Calculated properties

* AlF3(10-14)/CuInSe2(110) interface: r²SCAN+rVV10 ideal work of separation 0.577 J/m², minimum interfacial distance 2.23 Å, dipole-induced potential shift at the interface 1.38 eV
* Al(111)/rhombohedral Al2O3(0001) interface: r²SCAN+rVV10 (remark: this method failed a lab check: work of separation) ideal work of separation 1.05 J/m²
* Sr2Ge(001)/HfS2(0001) interface: r²SCAN+rVV10 ideal work of separation 0.984 J/m², minimum interfacial distance 2.87 Å, dipole-induced potential shift at the interface -2.65 eV
* MgI2(0001)/CrSBr(001) interface: r²SCAN+rVV10 ideal work of separation 0.188 J/m², minimum interfacial distance 3.84 Å, dipole-induced potential shift at the interface -0.0379 eV
* Cu2GeTe3(121)/Na3Sb(0001) interface, coincidence cell 2: r²SCAN+rVV10 (remark: this method failed a lab check: work of separation) ideal work of separation 0.749 J/m²
* Fm-3m CaS(100) on Pnnm FeP2(010), fit 2: r²SCAN+rVV10 ideal work of separation 0.507 J/m², minimum interfacial distance 2.19 Å, dipole-induced potential shift at the interface -1.60 eV
* ThP(100)/ZrN(100) interface: r²SCAN+rVV10 ideal work of separation 1.29 J/m², minimum interfacial distance 2.74 Å, ΔΦ (ThP relative to ZrN) 0.720 eV
* LiCl(100)/CuGaSe2(103) interface: r²SCAN+rVV10 ideal work of separation 0.196 J/m², minimum interfacial distance 2.34 Å, dipole-induced potential shift at the interface -1.02 eV
* SrCl2(110)/polar orthorhombic ZrO2(110) interface, coincidence cell 4: r²SCAN+rVV10 ideal work of separation 0.985 J/m², minimum interfacial distance 2.40 Å, dipole-induced potential shift at the interface 0.112 eV
* NaCl(100)/La4Ti3O12(10-14) interface: r²SCAN+rVV10 ideal work of separation 0.536 J/m², minimum interfacial distance 2.22 Å, dipole-induced potential shift at the interface -0.586 eV
* Pt(110)/BeS(110) interface: r²SCAN+rVV10 (remark: this method failed a lab check: work of separation) ideal work of separation 1.72 J/m²
* AlSb(110)/ScAuSn(110) interface: r²SCAN+rVV10 ideal work of separation 1.94 J/m², minimum interfacial distance 2.71 Å, dipole-induced potential shift at the interface -0.113 eV
* LiBr(100)/MgSe(100) interface: r²SCAN+rVV10 ideal work of separation 0.693 J/m², minimum interfacial distance 2.66 Å, dipole-induced potential shift at the interface -0.543 eV
* SrHfO3(010)/SiGe(110) interface, coincidence cell 2: r²SCAN+rVV10 ideal work of separation 1.35 J/m², minimum interfacial distance 1.71 Å, dipole-induced potential shift at the interface -1.68 eV
* WC(11-20)/Zr2InN(0001) interface: r²SCAN+rVV10 ideal work of separation 4.97 J/m², minimum interfacial distance 2.19 Å, ΔΦ (WC relative to Zr2InN) 0.171 eV
* body-centered cubic W(110)/ScAl3(100) interface, coincidence cell 2: r²SCAN+rVV10 ideal work of separation 4.10 J/m², minimum interfacial distance 2.55 Å, ΔΦ (W relative to ScAl3) 0.512 eV
* P42/mnm SnO2(100) on P42/mnm MgF2(110): r²SCAN+rVV10 ideal work of separation 0.648 J/m², minimum interfacial distance 1.97 Å, dipole-induced potential shift at the interface -0.196 eV
* IrO2(110)/Sm(0001) interface: r²SCAN+rVV10 ideal work of separation 5.87 J/m², minimum interfacial distance 2.19 Å, ΔΦ (IrO2 relative to Sm) 2.68 eV
* NaF(100)/Sc2Si2O7(110) interface: r²SCAN+rVV10 ideal work of separation 0.815 J/m², minimum interfacial distance 2.19 Å, dipole-induced potential shift at the interface -2.00 eV
* hexagonal CdSe(11-20)/ZnP2(001) interface: r²SCAN+rVV10 ideal work of separation 1.08 J/m², minimum interfacial distance 2.42 Å, dipole-induced potential shift at the interface 0.366 eV
* TiSi2(001) (Fddd)/CaO(100) interface: r²SCAN+rVV10 (remark: this method failed a lab check: work of separation) ideal work of separation 0.911 J/m²
* R-3c LaAlO3(11-20) on F-43m ZnTe(110): r²SCAN+rVV10 ideal work of separation 0.669 J/m², minimum interfacial distance 1.97 Å, dipole-induced potential shift at the interface -0.807 eV
* P4/nmm LaOCl(001) on F-43m GaAs(100): r²SCAN+rVV10 ideal work of separation 0.490 J/m², minimum interfacial distance 2.82 Å, dipole-induced potential shift at the interface -0.114 eV
* Mo(100)/WC(10-10) interface: r²SCAN+rVV10 ideal work of separation 5.35 J/m², minimum interfacial distance 2.03 Å, ΔΦ (Mo relative to WC) -1.61 eV
* TiO2(112) (I41/amd)/CdCN2(11-20) interface, coincidence cell 3: r²SCAN+rVV10 ideal work of separation 0.596 J/m², minimum interfacial distance 2.11 Å, dipole-induced potential shift at the interface 1.58 eV
* CaSO4(010)/KAlF4(001) interface: r²SCAN+rVV10 ideal work of separation 0.190 J/m², minimum interfacial distance 2.73 Å, dipole-induced potential shift at the interface 0.327 eV
* triclinic HfZrO4(001) [baddeleyite (001)]/zinc-blende BN(100) interface: r²SCAN+rVV10 ideal work of separation 4.89 J/m², minimum interfacial distance 1.49 Å, dipole-induced potential shift at the interface -3.42 eV
* KF(100)/K2S3(010) interface: r²SCAN+rVV10 ideal work of separation 0.357 J/m², minimum interfacial distance 2.58 Å, dipole-induced potential shift at the interface -0.156 eV
* Pnma CaZrO3(001) on Pnma GdScO3(001): r²SCAN+rVV10 ideal work of separation 3.25 J/m², minimum interfacial distance 2.08 Å
* hexagonal YSi2(10-10)/NaCl(100) interface: r²SCAN+rVV10 (remark: this method failed a lab check: work of separation) ideal work of separation 0.292 J/m²
* P4/nmm NdSF(001) on Pnma CsPbBr3(010): r²SCAN+rVV10 ideal work of separation 0.404 J/m², minimum interfacial distance 2.81 Å, dipole-induced potential shift at the interface 0.221 eV
* V(110)/AlN(11-20) interface, coincidence cell 2: r²SCAN+rVV10 (remark: this method failed a lab check: work of separation) ideal work of separation 3.00 J/m²